{"formula": "Sc3V11C12", "sg": "R-3", "xc": "r2SCAN", "formation energy from the elements [eV per atom]": -0.61}